First-principles data

We ran r2SCAN+rVV10 on AgBiF7 (space group Imma, No. 74) and found that its mass per unit volume is 4.88 g/cm3, its energy relative to competing phases is 17 meV atom⁻¹ and its cohesive energy of the solid is 3.10 eV atom⁻¹. We ran r2SCAN+rVV10 on RbAuSe (space group Cmcm, No. 63) and found that its mass per unit volume is 6.40 g/cm3, its energy relative to competing phases is -43 meV atom⁻¹ and its cohesive energy of the solid is 3.26 eV atom⁻¹. We ran r²SCAN on KAgO2 (space group Cmcm, No. 63) and found that its mass per unit volume is 3.97 g/cm3, its energy relative to competing phases is 8 meV atom⁻¹ and its cohesive energy of the solid is 3.13 eV atom⁻¹. We ran r²SCAN on Cs4C5O11(CO3) (space group P1) and found that its mass per unit volume is 2.93 g/cm3, its energy relative to competing phases is 54 meV atom⁻¹ and its cohesive energy of the solid is 5.28 eV atom⁻¹. We ran r²SCAN on YAgGe (space group P63mc) and found that its mass per unit volume is 7.08 g/cm3, its energy relative to competing phases is 44 meV atom⁻¹, its cohesive energy of the solid is 4.30 eV atom⁻¹ and its DOS(E_F) is 0.09 per eV per atom. We ran r²SCAN on LuAuAl (space group P-6m2) and found that its mass per unit volume is 11.04 g/cm3, its energy relative to competing phases is 45 meV atom⁻¹, its cohesive energy of the solid is 4.58 eV atom⁻¹ and its DOS(E_F) is 0.32 per eV per atom. We ran r2SCAN+rVV10 on GeAs2Te4 (space group R-3m) and found that its mass per unit volume is 6.32 g/cm3, its energy relative to competing phases is 22 meV atom⁻¹ and its cohesive energy of the solid is 2.89 eV atom⁻¹. Measurements on GeAs2Te4 (R-3m) find a density of 6.26 g/cm³ (trigonal, X-ray density). We ran r²SCAN on Ba2BeP2 (space group Ibam, No. 72) and found that its mass per unit volume is 4.27 g/cm3, its energy relative to competing phases is -13 meV atom⁻¹ and its cohesive energy of the solid is 3.99 eV atom⁻¹. We ran r²SCAN on SmCuO3 (space group Pnma, No. 62) and found that its mass per unit volume is 7.83 g/cm3 and its energy relative to competing phases is 5 meV atom⁻¹. We ran GGA-PBE on LuPtSi (space group P-62m, No. 189) and found that its mass per unit volume is 12.52 g/cm3, its energy relative to competing phases is 75 meV atom⁻¹, its cohesive energy of the solid is 5.85 eV atom⁻¹ and its DOS(E_F) is 0.41 per eV per atom. When PbMnF6 (space group R-3, No. 148) is calculated with r2SCAN+U, the mass per unit volume is 5.06 g/cm3. When RbPd2Pb (space group R-3m) is calculated with r²SCAN, the mass per unit volume is 7.11 g/cm3, the energy relative to competing phases is 31 meV atom⁻¹, the cohesive energy of the solid is 3.18 eV atom⁻¹ and the DOS(E_F) is 0.40 per eV per atom.